Rh(C2H4)2(acac)* on Rh(111) with 5.1 pre-adsorbed C2H5* per nm², 1.57 nm² cell, acac: acetylacetonate
functional: rev-vdW-DF2
Rh-C bond length within the adsorbate: 2.12 Å
longest C-C bond length within the adsorbate: 1.51 Å
Rh-O bond length within the adsorbate: 2.05 Å
C-O bond length within the adsorbate: 1.28 Å

amorphous indium-zinc oxide (1:3 In:Zn), O atom (bonded to 4 Zn; 3.66 Å from the defect) at interstitial H (charge +1; as a hydroxyl; nearest metals Zn at 2.4 Å, Zn at 2.4 Å, Zn at 2.6 Å, In at 2.6 Å and In at 2.9 Å)
functional: DFT (r2SCAN)
remark: such values missed their lab check; a learned potential made the glass
quadrupole coupling C_Q of ¹⁷O: -2.13 MHz
field-gradient asymmetry η: 0.80